Computed values

r²SCAN+rVV10 run on bare W(110), surface W atom (bonded to 10 W, and to N of the adsorbate; 0.1 Å above the adsorbate-free surface's top heavy atom) beside intact adsorbed NH3, coverage 0.88 per nm² finished: W-W bond length (min) = 2.76 angstrom, largest bond length d(W–W) = 3.19 angstrom, r(W_surf–N_ads) = 2.27 angstrom